Computed values

compound & symmetry & case & functional & remark & result \\
\hline
monoclinic NbMg$_4$S$_4$O & Cm & - & PBEsol & doubtful: the cell and its end members may not have kept one structure & E$_{mix}$ (ref. Mg$_4$NbO$_5$ and Mg$_4$NbS$_5$, both I4/m) 79.01 meV/atom \\
trigonal Sn$_2$ZrHf$_3$C$_2$ & P3m1 & - & r2SCAN & - & enthalpy of formation -0.88 eV per atom \\
trigonal Sb$_4$Se$_4$BrCl$_3$ & P3m1 & uniaxial strain ∥ [1$\bar{1}$00]: -3.6% & GW (G0W0@r2SCAN) & - & calculated lowest direct band-gap energy E$_{dir}$ 1.683 eV \\
tetragonal Hg$_2$MgTe$_3$ & I$\bar{4}$m2 & - & r2SCAN & - & conduction-band effective mass 0.05 m0 \\
Mg2Cd3S4Se & Imm2 & - & PBEsol & - & atomic volume 24.5 Å³/atom \\
CaGe2O5 & P-1 & -2% biaxial strain in the (100) plane & PET-OMat-S (machine-learned potential) & - & energy difference ΔE with respect to the unstrained lattice 7.952 meV/atom; average in-plane normal stress (+ tensile, − compressive) -5.478 GPa \\
cubic RbCsTe & F$\bar{4}$3m & - & PET-MAD-S 1.6 (machine-learned potential) & without LO-TO splitting & highest-frequency Γ mode without LO–TO splitting 80 cm-1 \\
trigonal RbCsTeF$_6$ & P3 & biaxial ε$_∥$ = -1%, (0001) plane & SevenNet-l3i5 (machine-learned potential) & - & energy difference ΔE with respect to the unstrained lattice 0.434 meV/atom; average in-plane normal stress (+ tensile, − compressive) -0.344 GPa \\